First-principles data

* an O vacancy near the interface of amorphous SiO2 on monolayer MoS2, 2.7 Å into the amorphous SiO2 from interface 1, at a site bonded to 2 Si: HISS (remark: one site in one model; not converged with the cell's size; the same calculation in HSE06 missed its lab check) energy separation from the monolayer MoS$_{2}$ VBM up to the (+2/0) transition level 0.06 eV